Calculations on SrCaW₂O₈ in I4̄, tetragonal with HSE (remark: doubtful: it includes the strain energy of another functional's geometry) yield an energy relative to the composition-weighted average of SrWO₄ and CaWO₄ in their I41/a forms of 7.761 meV per atom.